Crystal & Case & Theory & Remark & Kinetic energy of the scattered Ar [eV] & Final-to-initial energy ratio of scattered Ar [%] & Polar emission angle of reflected argon, measured from the target normal [°] & Angle between the incoming and outgoing velocity vectors of the reflected argon [°] \\
\hline
bare monoclinic HfO2(-111) & one impact of a neutral 50 eV Ar atom, incident at 75° from the normal, on a line that passes 0.52 Å from O at the top and 1.84 Å from Hf 0.9 Å below the top, slab at 0 K & r2SCAN molecular dynamics & not checked against measurements; one trajectory, not a mean & 21.63 & 43.3 & 62 & 43 \\